{"formula": "rutile titanium(IV) oxide", "case": "molybdenum-on-titanium substitution, net spin 0 μB at charge +2 and 1 μB at charge +1", "xc": "HISS", "remark": "depends on the cell's size; the host also self-traps holes; such barriers missed their lab check, and real ones can be far lower", "hole capture barrier E_b (classical, CCD, initial charge state q = +1) [eV]": 0.52, "nonradiative hole capture barrier in the Marcus approximation, charge state +1 before capture [eV]": 0.32}
{"formula": "4H-carborundum", "case": "chlorine-on-carbon substitution adjacent to an arsenic-on-silicon substitution, on the hexagonal site of C and the hexagonal site of Si, net spin 0 μB at charge 0 and 1 μB at charge -1", "xc": "r²SCAN", "remark": "a lower electronic state was found; depends on the cell's size; one charge would lose its carrier to a band; such barriers missed their lab check, and real ones can be far lower", "classical electron trapping barrier from configuration-coordinate potential energy curves, defect charge 0 before capture [eV]": 0.15, "Marcus electron-capture barrier, q = 0 [eV]": 0.13, "nonradiative hole capture barrier in the Marcus approximation, charge state -1 before capture [eV]": 2.30}
{"formula": "beta-gallia", "case": "cobalt-on-gallium substitution, on the Ga site with 6 O neighbours at a mean 2.00 Å, net spin 1 μB at charge +1 and 0 μB at charge 0", "xc": "HISS", "remark": "the spin is unsure; the host also self-traps holes; such barriers missed their lab check, and real ones can be far lower", "hole capture barrier E_b (classical, CCD, initial charge state q = 0) [eV]": 0.06, "nonradiative hole capture barrier in the Marcus approximation, charge state 0 before capture [eV]": 0.05}
{"formula": "GaN (gallium mononitride)", "case": "manganese-on-gallium substitution adjacent to a fluorine-on-nitrogen substitution, net spin 4 μB at charge 0 and 5 μB at charge -1", "xc": "HSE", "remark": "one charge is never the lowest (negative U); may be a broken-symmetry spin state; it has rearranged away from the named sites; such barriers missed their lab check, and real ones can be far lower", "classical electron trapping barrier from configuration-coordinate potential energy curves, defect charge 0 before capture [eV]": 0.17}
{"formula": "ordered Hf0.5Zr0.5O2", "sg": "Pc", "case": "nitrogen at an interstitial site, net spin 1 μB at charge -2 and 0 μB at charge -3", "xc": "DD-r²SCAN", "remark": "one charge is never the lowest (negative U); the same atoms are lower as another defect; such barriers missed their lab check, and real ones can be far lower", "classical electron trapping barrier from configuration-coordinate potential energy curves, defect charge -2 before capture [eV]": 0.34, "Marcus electron-capture barrier, q = -2 [eV]": 0.37}